TeO₂ glass, reaction Te-O + H2O → Te-OH + H-O of one molecule with one Te-O bond, at one 2.11 Å bond picked for a low transition state, with the attacked Te bonded to 4 O, and the leaving O to 2 Te at an angle of 125° to the bond; r2SCAN+rVV10 (remark: a learned potential made the glass); zero-point correction to the energy of the molecule beside the bond before it reacts (relative to the free gas and the empty glass): 0.12 eV
amorphous ZnSnO3, reaction Zn-O + H2O → Zn-OH + H-O of one molecule with one Zn-O bond, at one 1.99 Å bond picked as typical, with the attacked Zn bonded to 4 O, and the leaving O to 4 Zn at angles of 90°, 109° and 113° to the bond; r2SCAN+rVV10 (remark: a learned potential made the glass; other bonds change too; the energy may include a settling of the glass); zero-point correction to the energy of the molecule beside the bond before it reacts (relative to the free gas and the empty glass): 0.12 eV
InGaZnO₄ glass, reaction Zn-O + H2 → Zn-H + H-O of one molecule with one Zn-O bond, at one 2.06 Å bond picked as typical, with the attacked Zn bonded to 5 O, and the leaving O to 2 Zn and 2 In at angles of 84°, 115° and 138° to the bond; r2SCAN+rVV10 (remark: a learned potential made the glass); zero-point correction to the energy of the molecule beside the bond before it reacts (relative to the free gas and the empty glass): 0.17 eV
GeSe glass, reaction Ge-Ge + HCl → Ge-Cl + H-Ge of one molecule with one Ge-Ge bond, at one 2.6 Å bond picked for a low transition state, with the attacked Ge bonded to 3 Se and 1 Ge, and the leaving Ge to 2 Se and 1 Ge at angles of 92° and 93° to the bond; r2SCAN+rVV10 (remark: a learned potential made the glass); zero-point correction to the energy of the molecule beside the bond before it reacts (relative to the free gas and the empty glass): 0.02 eV
OSG network (SiCOH) of composition Si₃₀C₁₀O₅₅H₃₀ with a third as many CH3 groups as silicon atoms, reaction Si-O + HBr → Si-Br + H-O of one molecule with one Si-O bond, at one 1.61 Å bond picked as typical, with the attacked Si bonded to 4 O, and the leaving O to 2 Si at an angle of 138° to the bond; r2SCAN+rVV10 (remark: the glass is a bond-switching model); zero-point correction to the energy of the molecule beside the bond before it reacts (relative to the free gas and the empty glass): 0.04 eV; zero-point correction to the reaction energy (from the free gas and the empty glass): 0.14 eV